Within r²SCAN, Y5Si3N9 (111) (space group Cmce) (remark: perhaps lowered by a distortion) is found to have a surface energy of 2.0 J/m2.

Within GGA-PBEsol, Au3ZnGa3 (space group R3m) is found to have a density of 11.63 g/cm³, an energy above competing phases of 83 meV/atom and a states at Fermi level of 0.33 per eV per atom.

Within HSE, sodium zinc antimonide (space group Pnma) is found to have a lattice thermal conductivity in its best direction at 300 K by the Boltzmann equation in HSE06 of 1.77 W/(m K).

Within HSE, CdZn3Se2S2 (space group P-4m2) is found to have a formation energy of -0.9 eV/atom.

AgFePtO4 (space group P2/m) was studied in r2SCAN+U, where its net magnetic moment equals 0.0 μB/atom.

Within r2SCAN+U, Sr2AgCu2V3O12 (space group I41/a) (remark: the magnetic order is undecided) is found to have a net magnetic moment of 0.0 μB/atom.

CaNb2O4 (space group Pbcm) was studied in HSE, where its static dielectric constant equals 12.

BaCeAsP (space group F-43m) was studied in r2SCAN+rVV10, where its net magnetic moment equals 0.0 μB/atom.

Within r²SCAN, Mg2Ga4Al intermetallic (space group I4/mmm) is found to have a volume of 19 Å³/atom.

Within r²SCAN, LiGaB2O5 (space group Ima2) is found to have a net magnetic moment of 0.0 μB/atom.

Within r2SCAN+rVV10, the platinum telluride Pt2Te13 (space group P2_1/m) is found to have a formation energy of -0.1 eV/atom.

Within vdW-DF3-opt2, the lithium bismuth oxide Li4Bi2O (space group I4/mmm) is found to have a volume of 17 Å³/atom.

Y2CS (space group P6_3/mmc) was studied in HSE, where its calculated band gap equals 0.6 eV.

Within HSE06 with independent particles, at long wavelengths, the thallium molybdenum fluoride Tl3MoF6 (space group R-3) (wavelength: 193) is found to have a long-wave refractive index by independent particles on HSE06's bands of 1.80 and a long-wave birefringence by independent particles on HSE06's bands of 0.070.

Within Meep, on r2SCAN with the gap of HSE06, K14TlY10Sc5S30 (space group C2) is found to have a wire-grid extinction ratio at 193 nm of 48.2 dB.

SiTe (space group R3m) was studied in r²SCAN, where its volume equals 25 Å³/atom.